unsupported 8-cation-layer (011) slab cleaved from ferroelectric o-ZrO2 (Pca21), polar direction c, 38 Å² surface cell with 1 F⁻ attached to the positive face and 1 O exchanged for F on the negative face by HSE06 on r²SCAN+rVV10 geometries (remark: not checked against measurements; the k-mesh can miss a band edge) => electron affinity (from the bulk band edge, polarization's positive face) 3.83 eV, electron affinity (from the bulk band edge, polarization's negative face) 1.70 eV
free-standing (100) slab of monoclinic (P21/c) Hf0.5Zr0.5O2 with 2 cation layers, alternating Hf/Zr atomic layers, clean surfaces by HSE06 on r²SCAN+rVV10 geometries (remark: not checked against measurements; the k-mesh can miss a band edge) => electron affinity (from the bulk band edge, mean of both faces) 2.98 eV
free-standing (100) slab of monoclinic (P21/c) HfO2 with 5 cation layers, pristine surface by one-shot HSE06 on r²SCAN+rVV10 orbitals and geometries (remark: not checked against measurements; the k-mesh can miss a band edge) => electron affinity (from the bulk band edge, face with the higher vacuum level) 2.92 eV, electron affinity (from the bulk band edge, face with the lower vacuum level) 2.67 eV
brookite TiO2(001) (Pbca, free-standing slab, 6 cation layers), each surface loses 1 O per 50 Å² cell and gains 2 F per O lost, hkl referred to a 9.2 × 5.4 × 5.1 Å cell by one-shot HSE06 on r²SCAN+rVV10 orbitals and geometries (remark: not checked against measurements; one-shot gaps come out too wide in this compound; the k-mesh can miss a band edge) => electron affinity (from the bulk band edge, mean of both faces) 4.23 eV